DFT results

Pb4Ge2TeSe5 in C2/m by r²SCAN -> energy of formation -0.44 eV/atom
SnPb5SeTeS4 in Pm by HSE -> energy of formation -0.49 eV/atom
CaScZnGa in F-43m by HSE (remark: doubtful: it includes the strain energy of another functional's geometry) -> energy of formation -0.37 eV/atom
MgSn2 in C2/m by r²SCAN -> energy of formation 0.04 eV/atom
Ti5In4Ga in P4/mmm by PET-OMat-S (machine-learned potential) -> energy of formation -0.22 eV/atom
Cs2Rb2TeSe in Imma by r²SCAN -> energy of formation -1.24 eV/atom
V2Sn2S3Se5 in Cm, isolated sheet, 1L by PET-OMat-S (machine-learned potential) (remark: doubtful: it includes the strain energy of another functional's geometry) -> energy of formation -0.52 eV/atom
Hf4TaSe10 in P-3m1 by rVV10 -> energy of formation -1.15 eV/atom
CsRbAg6Te2S2 in Cm by HSE -> energy of formation -0.50 eV/atom
Mg2Pb2TeSSe2 in P-1 by SevenNet-l3i5 (machine-learned potential) -> energy of formation -0.78 eV/atom
Cd2Hg2SeTe3 in Pm by PET-OMat-S (machine-learned potential) -> energy of formation -0.32 eV/atom
BaCdS2 in Pnma by r²SCAN (remark: doubtful: it includes the strain energy of another functional's geometry) -> energy of formation -1.61 eV/atom